Calculated properties

We ran r2SCAN+DMFT at 600 K with a fixed double counting on PtTc₃Ti₄ (space group Pmmm) and found that its magnetic ions' share of the states at the poorer edge of the gap by DMFT, taken as 0 if there is no gap or a wide band sets it is 0.00 %.
We ran r2SCAN on NbWB2 (space group Amm2) and found that its net moment is 0.00 μB/atom.
When CaCuGe₃Sr (space group Fmmm) is calculated with r2SCAN, the volume is 22.7 Å³/atom.
We ran r2SCAN on Fe₇Ni₂ (space group P-3m1) and found that its volume is 11.6 Å³/atom.
When disodium ditungstate (space group Cmc2₁) is calculated with r2SCAN, the density is 6.32 g/cm³, the energy above competing phases is 9 meV/atom and the cohesive energy is 5.78 eV/atom.
We ran r2SCAN+rVV10 on cryolite-type sodium yttrium chloride and found that its energy of formation is -2.37 eV/atom.
When AgCl₅V (space group C2/c) is calculated with HSE06, the volume is 39.7 Å³/atom.
We ran diffusion Monte Carlo on cohesion (with LDA's fixed nodes, against r2SCAN) on strontium nitride iodide (space group R-3m) and found that its correction by diffusion Monte Carlo to the cohesive energy is 0.02 eV per atom.
When La₄Ni₃Sn₄ (space group R3) is calculated with linear response in r2SCAN, the electron-phonon coupling λ in r2SCAN is 0.93.
When a (301)-oriented surface of Pt₈V (space group I4/mmm) is calculated with r2SCAN, the work function is 5.46 eV.
When FeNi₇ (space group P4/mmm) is calculated with r2SCAN, the bulk modulus is 214 GPa.
We ran r2SCAN on Cu3Au-type TiZn₃ and found that its energy of formation is -0.22 eV/atom.